When Ti2Ru2CN (Imm2, #44) is calculated with HSE, the theoretical bandgap is 0.00 eV.

When LaMo2Sn2C (P4/mmm, #123) is calculated with HSE12s, the theoretical bandgap is 0.00 eV.

We ran HSE on chalcopyrite AgAlS2 (I-42d) (+2.4% biaxial strain in the (110) plane, other dimensions held) and found that its theoretical bandgap is 3.01 eV. When unstrained AgAlS2 (chalcopyrite, I-42d) is measured, the band gap is 3.13 eV.

We ran HSE on ScLaPt2Al2 (P-3m1, #164) (pressure: 8 GPa) and found that its theoretical bandgap is 0.00 eV.

When davemaoite (CaSiO3) (Pm-3m, #221) (biaxially strained by +3% in the (110) plane) is calculated with B1WC, the theoretical bandgap is 4.92 eV.

We ran evGW0@r2SCAN on Na3In2GaO6 (P-31m) and found that its theoretical bandgap is 4.25 eV.

When Ti2Ni (I4/mmm, #139) (biaxially strained by +1.2% in the (001) plane) is calculated with rMS-RPBEl, the theoretical bandgap is 0.00 eV.

We ran HSE on NiAs-type TiAs (pressure: 4 GPa) and found that its theoretical bandgap is 0.00 eV.